First-principles data

Task: estimate the PBEsol result for randomly placed Ru atoms on Al sites in Ru2Al3 [I4/mmm] (6.0 per 100 lattice sites, or 10% of the Al sites, begun with parallel moments).
Answer: typical distance from Ru to the nearest Ru 2.67 Å, typical distance from Ru to the nearest Al 2.51 Å and typical distance from Al to the nearest Al 2.70 Å